trigonal Cd3 Mg3 S2 Se4 (space group #164) | GGA-PBEsol | volume: 20.4 Å³/atom
monoclinic Cl2 Cr1 F4 W1 (space group #12) | GGA-PBEsol | density of states within about 0.4 eV of the Fermi level: 0.553 states/eV per atom | spin polarisation near the Fermi level: -50.56 % | largest spin moment on one atom: 2.950 μB
CdAs2PbO6 (space group R3) | r²SCAN | volume: 16.9 Å³/atom
tetragonal Mg1 S1 Se2 Zn2 (space group #119), +1% biaxial strain in the (100) plane | HSE06 | calculated smallest direct gap: 2.933 eV
trigonal As4 Ca3 Cu2 Mg2 (space group #164) | GGA-PBEsol | formation energy: -0.87 eV/atom
monoclinic Ge3 Se1 Te2 (space group #15) | LDA | calculated band gap: 0.26 eV
cubic Fe1 H6 Sr2 (space group #225) | GGA-PBEsol (remark: without LO-TO splitting) | highest zone-center phonon: 1674 cm-1
tetragonal As1 Co2 La1 Si1 (space group #107) | r²SCAN (remark: without LO-TO splitting) | highest zone-center phonon: 365 cm-1
trigonal C2 Ta1 V3 Zn2 (space group #156) | r2SCAN+SOC | volume: 12.5 Å³/atom
rhombohedral Pd3 Si2 (space group #166), -2.4% biaxial strain in the (0001) plane | TM | density of states within about 0.2 eV of the Fermi level: 0.456 states/eV per atom | mean in-plane stress, positive in tension: -8.180 GPa
orthorhombic As2 La1 Ni2 (space group #69) | HISS+SOC | volume: 16.7 Å³/atom
monoclinic Bi1 C2 O3 (space group #12) | rVV10 (remark: without LO-TO splitting) | highest zone-center phonon: 1735 cm-1
rhombohedral Ag1 Cl4 Li3 (space group #160) | PET-OMat-S (machine-learned potential) | elastic constant C44: 7.64 GPa | Poisson's ratio (Hill average): 0.361 | longitudinal speed of sound in a polycrystal: 3.721 km/s | transverse speed of sound in a polycrystal: 1.736 km/s | elastic Debye temperature: 206.2 K
monoclinic As1 In3 P1 Sb1 (space group #8) | SevenNet-0 (machine-learned potential) | bulk modulus: 40 GPa
tetragonal Co1 N1 Ni2 Ti1 (space group #123) | MS0 (remark: doubtful: it includes the strain energy of another functional's geometry) | formation energy: -0.10 eV/atom
cubic Au1 In1 (space group #221) | WC | density of states within about 0.2 eV of the Fermi level: 0.419 states/eV per atom | mean Fermi velocity: 11.18 10⁵ m/s
tetragonal Ir1 Mg1 Sc2 (space group #123), on the lattice of MgSc2Ni | SCAN+rVV10 | density of states within about 0.2 eV of the Fermi level: 0.648 states/eV per atom
tetragonal Pd4 S1 (space group #114), +2% uniaxial strain along [110], other dimensions held | SevenNet-l3i5 (machine-learned potential) | lowest optical phonon at the zone centre (negative if imaginary): 39.74 cm⁻¹
cubic Al1 Ir1 V6 (space group #200) | PET-OMat-S (machine-learned potential) | volume: 13.7 Å³/atom
tetragonal Ag1 Al2 Cu1 Se4 (space group #121) | PET-OMat-S+D3(BJ) (machine-learned potential) | bulk modulus: 67 GPa
Au2ZnGe (space group Fm-3m) | MACE-MPA-0 (machine-learned potential) (remark: without LO-TO splitting) | highest zone-center phonon: 96 cm-1
tetragonal Hg1 W8 (space group #139), +1.2% uniaxial strain along [001] | GGA-PBEsol | density of states within about 0.2 eV of the Fermi level: 0.753 states/eV per atom | energy relative to the unstrained cell: 2.192 meV/atom | uniaxial stress, positive in tension: 3.663 GPa
stannite Cu2CdSnS4 (space group I-42m), +2.4% uniaxial strain along [100] | r²SCAN | volume: 21.3 Å³/atom
Ti4Rh3Au5 (space group C2/m) | rev-vdW-DF2 (remark: doubtful: it includes the strain energy of another functional's geometry) | formation energy: -0.44 eV/atom